compound & case & functional & remark & result \\
\hline
InGaZnO$_4$ (amorphous, low density, 4.75 g/cm³) & O atom (of a hydroxyl; neighbours Ga at 2.07 Å (which has 5 O), Zn at 2.15 Å (4 O), In at 2.46 Å (5 O); H at 0.970 Å; 0.97 Å from the defect) at interstitial H (charge -1; as a hydroxyl; nearest metals Ga at 2.4 Å, Zn at 2.6 Å, In at 2.8 Å, Zn at 3.3 Å and Zn at 3.4 Å) & r2SCAN ΔSCF & a learned potential made the glass; metals trap two of the electrons, and in HSE06 such forms are almost never as stable as charge +1; includes a lasting rearrangement of the glass; without the cell's charged background, about 0.2 eV higher per unit of positive charge & O 1s core-level binding energy shift relative to the O average in the defect-free film 1.35 eV \\
α-cristobalite SiO$_2$(101) with 4.9 Q³ silanols/nm² & O atom (in C4H11O2Si; bonded to H and Si; accepting an H bond from O, donating an H bond to O) of the adsorbed product of the step O-Si(nPr)(OMe)2* + H2O → O-Si(nPr)(OH)(OMe)* + MeOH (earlier: Si(nPr)(OMe)3 binds at O-H and loses OMe as MeOH), coverage 0.61 per nm² & HSE06 ΔSCF on r2SCAN+rVV10 geometries & not checked against measurements; the product may have lower forms & shift in O 1s core ionisation energy relative to oxygen attached to 2 H in H$_2$O gas -1.59 eV \\
amorphous Ga-Zn oxide (Ga:Zn = 1:5) & O atom (of a hydroxyl; neighbours Zn at 1.94 Å (which has 4 O), Zn at 2.08 Å (4 O), Zn at 2.12 Å (4 O); H at 0.967 Å; 0.97 Å from the defect) at interstitial H (charge +1; as a hydroxyl; nearest metals Zn at 2.4 Å, Zn at 2.6 Å, Zn at 2.6 Å, Zn at 2.6 Å and Zn at 2.7 Å) & r2SCAN ΔSCF & a learned potential made the glass; without the cell's charged background, about 0.2 eV higher per unit of positive charge & O 1s core-level binding energy shift relative to the O average in the defect-free film 1.86 eV \\
SiO2 on Si3N4 (model 2) & O atom (bonded to 2 Si at 1.62 to 1.64 Å with an angle of 146°; 5.1 Å into the amorphous SiO2 from the interface) in a stack & PBEsol ΔSCF on HSE06 geometries & atoms' shifts narrowly missed their lab check; one small model of the interface & O 1s binding energy shift relative to the average inside the amorphous SiO$_2$ 0.15 eV; O 1s binding-energy shift in the initial-state approximation, referenced to the mean line inside the amorphous SiO$_2$ layer 0.17 eV; final-state (relaxation) component of the O 1s chemical shift referenced to the mean peak position inside the amorphous SiO$_2$ -0.02 eV \\